DFT results

According to hybrid DFT (HSE06), AuGa₃Y₄ (Cm) (remark: doubtful: the cell and its end members may not have kept one structure) has an enthalpy of mixing ΔH_mix from the Cmcm end members YGa and YAu of 37.77 meV atom⁻¹.